TbAl₂Ge₂ [P3̄m1] | r2SCAN+rVV10 | ρλ product: 17.8 10⁻¹⁶ Ω m² | best-axis resistivity scaling figure of merit ρ0 × λ: 12.7 10⁻¹⁶ Ω m² | worst-axis ρλ product: 89.8 10⁻¹⁶ Ω m² | spin polarization of the current (negative for minority spin): 0.00 %
scandium monotelluride (ScTe) [P6₃/mmc] | r2SCAN+rVV10 | ρλ product: 30.5 10⁻¹⁶ Ω m² | best-axis resistivity scaling figure of merit ρ0 × λ: 26.7 10⁻¹⁶ Ω m² | worst-axis ρλ product: 42.5 10⁻¹⁶ Ω m² | spin polarization of the current (negative for minority spin): 0.00 %
Cu2Sb-type manganese aluminum germanide | r2SCAN | ρλ product: 20.0 10⁻¹⁶ Ω m² | best-axis resistivity scaling figure of merit ρ0 × λ: 18.8 10⁻¹⁶ Ω m² | worst-axis ρλ product: 20.7 10⁻¹⁶ Ω m² | spin polarization of the current (negative for minority spin): 43 %
LiCa₃Sb [Cmcm] | r2SCAN | ρλ product: 28.7 10⁻¹⁶ Ω m² | best-axis resistivity scaling figure of merit ρ0 × λ: 25.8 10⁻¹⁶ Ω m² | worst-axis ρλ product: 36.8 10⁻¹⁶ Ω m² | spin polarization of the current (negative for minority spin): 0.00 %
rock-salt titanium(III) nitride [Fm3̄m] | r2SCAN | ρλ product: 6.0 10⁻¹⁶ Ω m² | best-axis resistivity scaling figure of merit ρ0 × λ: 6.0 10⁻¹⁶ Ω m² | worst-axis ρλ product: 6.0 10⁻¹⁶ Ω m² | spin polarization of the current (negative for minority spin): 0.00 %
GaTi₄N₃ [P6₃/mmc] | r2SCAN | ρλ product: 49.5 10⁻¹⁶ Ω m² | best-axis resistivity scaling figure of merit ρ0 × λ: 47.0 10⁻¹⁶ Ω m² | worst-axis ρλ product: 50.8 10⁻¹⁶ Ω m² | spin polarization of the current (negative for minority spin): 0.00 %
YThCo₄B₄ [P4/mmm] | r2SCAN | ρλ product: 17.8 10⁻¹⁶ Ω m² | best-axis resistivity scaling figure of merit ρ0 × λ: 12.7 10⁻¹⁶ Ω m² | worst-axis ρλ product: 22.3 10⁻¹⁶ Ω m² | spin polarization of the current (negative for minority spin): 0.00 %
Ba₂NbO₄ [I4/mmm] | PBEsol | ρλ product: 21.9 10⁻¹⁶ Ω m² | best-axis resistivity scaling figure of merit ρ0 × λ: 20.6 10⁻¹⁶ Ω m² | worst-axis ρλ product: 25.3 10⁻¹⁶ Ω m² | spin polarization of the current (negative for minority spin): 0.00 %